Sn3SiO8 [Cmmm] by PBEsol => volume 11.0 Å³ per atom
PbGe [F-43m, No. 216] by PET-OMat-S (machine-learned potential) => volume 33.5 Å³ per atom
TiO2 (titanium(IV) oxide) [P3121, No. 152], uniaxially strained by +0.5% along [0001] by LDA (remark: doubtful) => hole mass (harmonic mean over directions) 1.609 m_e [lab value: unstrained TiO2 (anatase, I41/amd): hole mass 0.8 m_e (298 K)]
GaAlSb2 [C2/m], +1% biaxial strain in the (001) plane by r2SCAN => longest distance from Sb to its first shell of neighbours 3.313 Å, strain normal to the (001) plane -0.652 %